Calculated properties

formula & space group & functional & elastic constant C13 [GPa] & elastic constant C33 [GPa] & elastic constant C44 [GPa] & Poisson's ratio (Hill average) & longitudinal speed of sound in a polycrystal [km/s] & transverse speed of sound in a polycrystal [km/s] \\
\hline
zinc indium selenide & P-42m & r²SCAN & 32.04 & 56.05 & 30.73 & 0.274 & 3.608 & 2.012 \\